Within PBEsol, a single germanium atom on the (10$\bar{1}$0) face of ruthenium (remark: the same calculation in r2SCAN+rVV10 missed its lab check on barriers) is found to have a surface migration energy by the hopping mechanism, easiest direction of 0.492 eV and a second-lowest directional hopping barrier for surface diffusion of 1.166 eV.
isolated Ta(ads) on biaxially strained Al(111) (ε = −3%, compressive) was studied in RPBE (remark: not checked against measurements; the adatom is metastable, as it's lower once it enters or rearranges the surface), where its surface migration energy by the hopping mechanism, easiest direction equals 0.577 eV.
a single indium atom on the (110) face of tantalum was studied in RPBE (remark: the same calculation in r2SCAN+rVV10 missed its lab check on barriers), where its surface migration energy by the hopping mechanism, easiest direction equals 0.054 eV.
Within RPBE, an isolated Co adatom on Cu(111) whose top layer contains Ru at a fraction of 1/4 (remark: not checked against measurements; the slab's magnetism may be an artefact; the added element's arrangement is assumed) is found to have a surface migration energy by the hopping mechanism, easiest direction of 0.652 eV.
the Mo adatom on pseudomorphic 2 ML Cu/Pt(111) was studied in RPBE (remark: not checked against measurements; the adatom is metastable, as it's lower once it enters or rearranges the surface; it may sink or react before it hops; it's partly embedded in the top layer; functionals disagree on its spin; the added element's arrangement is assumed), where its surface migration energy by the hopping mechanism, easiest direction equals 0.268 eV and its adatom–substrate atom exchange barrier equals 0.089 eV.
Within PBEsol, a single phosphorus atom on the (100) face of molybdenum (remark: the same calculation in r2SCAN+rVV10 missed its lab check on barriers) is found to have a surface migration energy by the hopping mechanism, easiest direction of 1.698 eV.
Within r2SCAN+rVV10, an individual chlorine adatom on the surface of monolayer 1T-ZrS$_2$ (remark: this method missed its lab check on barriers) is found to have a surface migration energy by the hopping mechanism, easiest direction of 0.233 eV.
a single Cr adatom on uncoated AlN(10$\bar{1}$0) was studied in HSE06//r2SCAN+rVV10 (remark: the same calculation in r2SCAN+rVV10 missed its lab check on barriers; assumes that the spin changes freely along the path), where its surface migration energy by the hopping mechanism, easiest direction equals 0.307 eV and its second-lowest directional hopping barrier for surface diffusion equals 1.019 eV.
Within RPBE, a single Pt adatom on Au(111) (remark: the same calculation in r2SCAN+rVV10 missed its lab check on barriers) is found to have a surface migration energy by the hopping mechanism, easiest direction of 0.140 eV.
a single Al adatom on monolayer h-BN was studied in HSE06//r2SCAN+rVV10 (remark: the same calculation in r2SCAN+rVV10 missed its lab check on barriers), where its surface migration energy by the hopping mechanism, easiest direction equals 0.020 eV.